formula	symmetry	case	functional	surface formation energy [J/m^2]
MgHgZn2Te4	I-4	(102) surface	r²SCAN+rVV10	0.4